We ran PBE+D3(BJ) on a (11-20)-oriented surface of LuCuNI (P3m1, no. 156) (t_film = 5.6 Å) and found that its surface formation energy is 1.06 J/m². When a (11-20)-oriented surface of 15R-ZnS (t_film = 3.8 Å) is calculated with PET-OMAD-S+D3(BJ) (machine-learned potential), the surface formation energy is 0.67 J/m². We ran vdW-DF-cx on a (1 0 1)-oriented surface of Zr2Si (zirconium silicide) (I4/mcm, no. 140) (t_film = 8.2 Å) (remark: doubtful: it includes the strain energy of another functional's geometry) and found that its surface formation energy is 2.40 J/m². In the lab, Ag (Fm-3m) shows a mean surface energy of 1.14 J/m² (crystal-vapour). We ran DFT-PBE on a (1 1 1)-oriented surface of Ag (t_film = 12.0 Å) and found that its surface formation energy is 0.74 J/m². When a (10-10)-oriented surface of Zr3CN2 (P-3m1, no. 164) (t_film = 8.5 Å) is calculated with DFT-PBEsol, the surface formation energy is 2.94 J/m². When a (1 0 0)-oriented surface of Tl2FeGeTe4 (I-42m, no. 121) (t_film = 8.2 Å) is calculated with SevenNet-l3i5 (machine-learned potential), the surface formation energy is 0.09 J/m². We ran DFT-PBE on the (10-10) surface of wurtzite CdS (P63mc) (14.6 Å film) and found that its surface formation energy is 0.32 J/m². In experiments on Pb (Fm-3m), the mean surface energy is 0.61 J/m². We ran LDA (VWN) on the (0001) surface of hcp Pb (P63/mmc) (14.6 Å film) (remark: doubtful: it includes the strain energy of another functional's geometry) and found that its surface formation energy is 0.48 J/m². We ran PBE+D3(BJ) on a (11-20)-oriented surface of Al2NP (P3m1, no. 156) (t_film = 7.0 Å) (remark: doubtful: it includes the strain energy of another functional's geometry) and found that its surface formation energy is 0.68 J/m². When a (0 1 0)-oriented surface of Sb2STe2 (C2/m, no. 12) (t_film = 6.2 Å) is calculated with PET-OMat-S (machine-learned potential) (remark: doubtful: the cells may differ in a second way, such as a distortion that only some of them made, so their differences needn't come from the stated change), the surface formation energy is 0.29 J/m². We ran DFT-r2SCAN on a (1 0 0)-oriented surface of Ni-Fe compound NiFe (C2/m, no. 12) (t_film = 8.1 Å) (remark: doubtful: it includes the strain energy of another functional's geometry) and found that its surface formation energy is 2.10 J/m². We ran DFT-PBEsol on a (0 1 0)-oriented surface of Cu-Pd-Sn compound Cu2PdSn (P21/m, no. 11) (t_film = 4.4 Å) and found that its surface formation energy is 1.15 J/m². When a (1 0 0)-oriented surface of Co-Pt-Ni compound CoPtNi (P4/nmm, no. 129) (t_film = 5.3 Å) is calculated with EAM (force field), the surface formation energy is 2.59 J/m². When a (11-20)-oriented surface of SnSeTe (P3m1, no. 156) (t_film = 8.3 Å) is calculated with DFT-r2SCAN (remark: doubtful: it includes the strain energy of another functional's geometry), the surface formation energy is 0.26 J/m². We ran DFT (LDA) on a (0 0 1)-oriented surface of TaW2Si6 (tantalum tungsten silicide) (Fmmm, no. 69) (t_film = 20.7 Å) (remark: doubtful: it includes the strain energy of another functional's geometry) and found that its surface formation energy is 2.68 J/m². When a (11-20)-oriented surface of CdHgSSe (R3m, no. 160) (t_film = 6.4 Å) is calculated with PET-OMat-S (machine-learned potential), the surface formation energy is 0.24 J/m². We ran DFT-PBEsol on a (1 0 0)-oriented surface of Ti-Ta compound TiTa (Cmmm, no. 65) (t_film = 9.7 Å) and found that its surface formation energy is 2.23 J/m². We ran PET-OMat-S (machine-learned potential) on a (11-20)-oriented surface of TiCrC2 (titanium chromium carbide) (R-3m, no. 166) (t_film = 8.8 Å) and found that its surface formation energy is 2.49 J/m². When a (0 0 1)-oriented surface of orthorhombic MnP (t_film = 11.7 Å) is calculated with PET-OMat-S (machine-learned potential), the surface formation energy is 1.87 J/m². We ran PW91 on a (11-20)-oriented surface of θ-TaN (t_film = 7.3 Å) (remark: doubtful: it includes the strain energy of another functional's geometry) and found that its surface formation energy is 3.08 J/m². When a (11-20)-oriented surface of MgSnN2 (magnesium tin nitride) (R3m, no. 160) (t_film = 3.4 Å) is calculated with PET-OMAD-S (machine-learned potential), the surface formation energy is 1.26 J/m². When a (0 0 1)-oriented surface of MnP-type PtGe (Pnma, no. 62) (t_film = 6.1 Å) is calculated with DFT-PBE, the surface formation energy is 1.03 J/m². When the (11-20) surface of GaAlP2 (R3m) (7.7 Å film) is calculated with PW91 (remark: doubtful: it includes the strain energy of another functional's geometry), the surface formation energy is 0.83 J/m². We ran DFT-PBEsol on a (11-20)-oriented surface of In3P2Sb (P3m1, no. 156) (t_film = 4.3 Å) and found that its surface formation energy is 0.43 J/m².